formula & symmetry & case & theory & remark & result \\
\hline
amorphous gallium zinc oxide with an atomic Ga:Zn ratio of 5:1 & - & O atom (bonded to 3 Ga; 2.11 Å from the defect) at interstitial H (charge +1; as a hydroxyl; nearest metals Ga at 2.4 Å, Zn at 2.4 Å, Ga at 2.6 Å, Ga at 3.1 Å and Ga at 3.2 Å) & HSE06 on r2SCAN geometries & such values missed their lab check; a learned potential made the glass & ¹⁷O quadrupolar coupling constant C_Q 5.43 MHz \\
amorphous InGaZnO4 with 6.9 OH per nm² & - & surface O atom (bonded to H, Zn and Ga; donating an H bond to O; 0.5 Å below the adsorbate-free surface's top heavy atom) beside reacted MeOH (split into CH3O (on Ga) and H (on O)), coverage 0.86 per nm² & r2SCAN ΔSCF on r2SCAN+rVV10 geometries & its lab check passed, but had no case like this; one small patch, and a learned potential made the glass; the surface is metastable, as it has a lower form; other products may be lower & O 1s core-level binding energy (CLBE, from the surface's pre-adsorption vacuum level, aligned to one measured peak) 536.19 eV; binding energy offset of the oxygen 1s photoemission peak from the substrate's own peak 1.64 eV; initial-state component of the O 1s binding energy shift with respect to the substrate line 0.44 eV; final-state contribution to the O 1s core-level shift relative to the substrate peak 1.20 eV \\
gas-phase dissociative ionization e⁻ + Al(OiPr) → Al + OiPr⁺ (rearranged) + 2 e⁻ & - & - & B2GP-PLYP-D3(BJ)//ωB97X-D3(BJ) & not checked against measurements & E$_{th}$ (thermochemical, 0 K) 10.73 eV \\
clean Ru(0001) surface versus an a-SiO$_{2}$ surface with 4.1 OH groups per nm² & - & initial uptake of (1-ethyl-1,4-cyclohexadiene)(ethylbenzene)ruthenium with no inhibitor, partial pressure of the precursor: 10 Pa & transition-state theory on optB88-vdW//r2SCAN+rVV10 (no better than guessing on published processes) & r2SCAN+rVV10 missed its lab check on sticking probabilities; first steps on ideal surfaces, not a film's selectivity; one patch of a glass that a learned potential made; the reference surface relaxed to a lower form; the slab has a lower form; this approach missed its lab check on selectivity; uptake on Ru(0001) may be too high; uptake on SiO2 is rough & log10[uptake rate on Ru(0001) / uptake rate on SiO$_{2}$] at 150 °C 0.9 \\
interstitial H in amorphous In-Ga-Zn oxide (In:Ga:Zn = 1:4:1) & - & mean over 4 sites with 1 In + 1 Ga + 1 Zn around the hydroxyl's O, Fermi level at the conduction band minimum, against ½H2 & HSE06 hybrid DFT & a learned potential made the glass; not checked against measurements & formation energy of the defect in the +1 charge state -0.24 eV \\
monoclinic hafnia & - & Si-H pair ($\mathrm{Si_{Hf}}$–$\mathrm{H_{i}}$), charge state +1 & r2SCAN meta-GGA & such values missed their lab check & initial-state O 1s core-level binding energy shift relative to the pristine crystal for an atom 1.2 Å from the defect center 0.83 eV; initial-state O 1s core-level binding energy shift relative to the pristine crystal for an atom 1.9 Å from the defect center 0.91 eV; initial-state E$_{B}$(defective) − E$_{B}$(pristine) for O 1s, averaged over 2 atoms 2.2 Å from the defect center 0.81 eV; initial-state O 1s core-level binding energy shift relative to the pristine crystal for an atom 2.5 Å from the defect center -0.35 eV; initial-state O 1s core-level binding energy shift relative to the pristine crystal for an atom 2.6 Å from the defect center 0.90 eV; initial-state O 1s core-level binding energy shift relative to the pristine crystal for an atom 2.7 Å from the defect center -0.43 eV \\
orthorhombic (Pca2_1) ZrO$_{2}$(001) ferroelectric capacitor with Hf-terminated HfN(111) electrodes at zero bias & - & NaCl-type HfN strained onto a film of 8 cation planes, sharp-interface monodomain model, polarization relative to the cubic CaF₂-type structure & spin-polarized r2SCAN+rVV10 on geometries relaxed without spin & the same calculation in HSE06 missed its lab check; a band edge is near the Fermi level in r2SCAN+rVV10, so carriers may spill into the film & n-type Schottky barrier with polarisation pointing away from the interface 0.89 eV; Schottky barrier for electrons Φ$_{Bn}$ (P toward the contact) 0.17 eV; p-type Schottky barrier with polarisation pointing away from the interface 3.54 eV; p-type SBH (polarization into the interface) 4.25 eV \\
dissociation of adsorbed CH$_{2}$CC into adsorbed CHCC and adsorbed H on the Si-terminated (021) surface of C49-TiSi$_{2}$ (indexed with a < c < b) & - & - & rev-vdW-DF2 & not checked against measurements & energy of reaction with all species adsorbed separately -0.19 eV \\
decomposition of surface-bound NBN to surface-bound BN and nitrogen adatom on Rh(211) & - & - & RPBE//rev-vdW-DF2 & not checked against measurements & energy of reaction with all species adsorbed separately -0.61 eV \\
Rh(H$_{2}$O)$_{6}$³⁺ (aq) & - & singlet octahedral complex & B3LYP-D4/C-PCM with no outer waters & - & Rh–OH2 bond length 2.040 angstrom \\
clean Si0.5Ge0.5(001)-2×1 & - & band of the bend of SiH bonded to two Ge and Si (2 modes per cell) at the reacting site after the step SiH4(g) → SiH3* + H* (at the two atoms of one dimer (bare Si and bare Si)), 2.5 nm² cell & r2SCAN+rVV10 & not checked against measurements; this method's intensities are noisy on Si and Ge, and weak ones by twofold or more; the product may have lower forms & per-cell infrared absorption intensity for light polarized normal to the surface 0.5 km/mol \\
tetragonal TiTaN$_{2}$ & I4$_{1}$/amd & migration of the Ni interstitial, ordered phase of the alloy & optB86b-vdW on r2SCAN geometries & not checked against measurements & activation energy for migration in the [100] direction 0.78 eV; migration energy for three-dimensional diffusion 0.86 eV; solution energy at the highest saddle point, relative to bulk Ni 6.57 eV \\
reaction of [InF$_{2}$(H$_{2}$O)$_{4}$]⁺ with F⁻ in water to give dissolved [InF$_{3}$(H$_{2}$O)$_{3}$] and H$_{2}$O & - & - & r2SCAN-D4/SMD//B3LYP-D4 with 12 explicit outer waters & the same calculation in ωB97M-V/SMD missed its lab check; the method's mean absolute error on like measurements is 1.9 log units & base-10 logarithm of the binding constant K at 25 °C 2.2 \\
initially clean Ir(111) after adsorption of 3.9 Br atoms per nm² & - & reaction Br(g) → Br(surface), 0.76 nm² supercell & RPBE//r2SCAN+rVV10 & r2SCAN+rVV10 missed its lab check & average reaction energy from zero to this coverage -2.27 eV \\
amorphous multicomponent oxide with In, Ga and Zn cations in a mole ratio of 4:2:3 & - & O atom (bonded to 2 In and 2 Ga; 3.34 Å from the defect) at interstitial H (charge +1; as a hydroxyl; nearest metals Zn at 2.3 Å, Zn at 2.4 Å, In at 2.7 Å, In at 2.8 Å and Ga at 2.9 Å) & r2SCAN meta-GGA & not checked against measurements; a learned potential made the glass; the structure isn't a minimum in HSE06; includes a lasting rearrangement of the glass; without the cell's charged background, about 0.2 eV higher per unit of positive charge; with the core hole its sign may differ & ΔE$_{B}$(O 1s, initial state) with respect to the pristine-film O average 0.69 eV; initial-state chemical shift of the O 1s XPS binding energy from the same atom's defect-free value 0.13 eV \\
decomposition of surface-bound NH$_{2}$NH to surface-bound NH$_{2}$N and hydrogen adatom on Mo(321) & - & - & optB88-vdW//rev-vdW-DF2 & the same calculation in rev-vdW-DF2 missed its lab check & activation energy from the adsorbed reactant 0.95 eV \\